Task: estimate the r2SCAN result for Ag2PdBa (space group R-3m, no. 166).
Answer: ΔEf -0.3 eV per atom

Task: estimate the HSE06 result for ordered SrPdSb0.75As0.25 (space group Imm2, no. 44).
Answer: ΔEf -1.1 eV per atom

Q: What does PBEsol give for Ta6C5 (space group C2/m, no. 12)?
A: The ΔEf is -0.7 eV per atom.

Q: What does r2SCAN give for PdPtTi2 (space group P4/mmm, no. 123)?
A: The ΔEf is -0.8 eV per atom.

Task: estimate the optB88-vdW result for Al2RhZr (space group P4/mmm, no. 123).
Answer: ΔEf -0.6 eV per atom

Task: estimate the OFR2 result for GaPt2CdBa (space group I-4m2, no. 119).
Answer: ΔEf -0.6 eV per atom

Task: estimate the PBEsol result for Pd3VTi4 (space group P4/mmm, no. 123).
Answer: ΔEf -0.4 eV per atom

Task: estimate the PET-MAD-S 1.6 (machine-learned potential) result for CdCu2GeS2Se2 (space group Fmm2, no. 42).
Answer: ΔEf -0.5 eV per atom